Within r2SCAN+rVV10 on rescaled rev-vdW-DF2 geometries, the Si-terminated IrSi(011) slab with Al substituted at one Si site 1.5 Å below the surface (axes b < a < c) (remark: the same calculation in rev-vdW-DF2 missed its lab check on pure metals) is found to have a formation energy of substitutional Al on the Si site (referenced to the elemental solids) of 0.37 eV and an E_seg (vs. equivalent site 4.5 Å deep, negative when this site is preferred) of 0.06 eV. Within LAK on r2SCAN geometries, an O atom (bonded to 1 In, 1 Ga and 1 Zn; 3.74 Å from the defect) at an O vacancy (charge +2; the missing O was bonded to 1 In, 1 Ga and 1 Zn; nearest metals Zn at 1.7 Å, In at 2.3 Å, Ga at 2.3 Å, Ga at 3.3 Å and Zn at 3.5 Å) in low-density non-crystalline InGaZnO₄ (mass density 4.75 g/cm³) (remark: such values missed their lab check; a learned potential made the glass) is found to have a C_Q (e²qQ/h) of ¹⁷O of 4.28 MHz. gaseous Ga(C8H14NO)(NMe2)2 (C8H14NO has SMILES CC([O-])=CC(C)=NC(C)C) (from the crystal with space group P21/c, 4 formula units per primitive cell) was studied in rev-vdW-DF2, where its total dipole moment μ_tot equals 4.32 D, its mean r(Ga–O) equals 1.936 Å and its mean r(Ga–N) equals 1.901 Å. orthorhombic YPtGe [Pnma, no. 62] (r2SCAN structure, axes b < a < c) was studied in LAK, where its (ρ₀λ)_a, constant mean free path equals 21.1 ×10⁻¹⁶ Ω m², its ρλ along the b axis at constant λ equals 12.0 ×10⁻¹⁶ Ω m², its c-axis ρ₀λ figure of merit in the constant-mean-free-path approximation equals 24.8 ×10⁻¹⁶ Ω m² and its ρ·λ (constant-MFP model, with ρ taken as 3/Tr σ) equals 17.5 ×10⁻¹⁶ Ω m². the gas-phase reaction P(vinyl)3 → PH(vinyl)2 + C2H2 was studied in CCSD(T)//PBE0-D3(BJ) (remark: not checked against measurements), where its reaction enthalpy at 298 K equals 159.8 kJ/mol. Ge-doped InP (F-43m, 3.1×10²⁰ cm⁻³, 1.56% of In sites substituted) (periodic array of neutral dopants, at the undoped r2SCAN+rVV10 lattice, no spin-orbit coupling) was studied in LAK on r2SCAN geometries (remark: not checked against measurements; its carriers are neither clearly free nor bound), where its ΔE_VBM (doped minus undoped, host cores aligned) equals -0.015 eV, its Bloch spectral weight of the VB edge equals 99 %, its Ge character of the VBM equals 0.1 % and its minority-minus-majority spin splitting of the valence band maximum (VBM) equals 0.003 eV. Within one-shot HSE06 on r2SCAN+rVV10 orbitals and geometries, a freestanding (001)-oriented rutile TiO₂ (P42/mnm) film 10 cation layers thick (at -2% biaxial strain, bare) (remark: not checked against measurements; one-shot gaps come out too wide in this compound; the k-mesh can miss a band edge) is found to have a χ (face with higher E_vac) of 2.88 eV, a depth of the conduction band minimum below the lower of the two surface vacuum levels of 2.87 eV and a calculated E_gap (counting any surface states) of 4.2 eV. the gas-phase dissociative electron attachment e⁻ + Ni(CO)3(NCMe) → Ni(CO)3⁻ + MeCN (NCMe: acetonitrile) was studied in PBE0-D3(BJ)//ωB97X-D3(BJ) (remark: not checked against measurements; the double hybrid and the other functionals disagree), where its thermochemical reaction threshold ΔE(0 K) equals -0.60 eV.